Computed values

[HSE06 hybrid DFT] SnS2O8 (C2/m), at 3 GPa: conduction-band effective mass = 0.67 m_0